Computed values

crystal & symmetry & theory & theoretical band gap [eV] \\
\hline
Y$_{3}$Mg$_{2}$Ga & C2/m, No. 12 & r2SCAN+SOC & 0.0 \\
Fe2Rh6B & Fm-3m & PBEsol+DMFT & 0.0 \\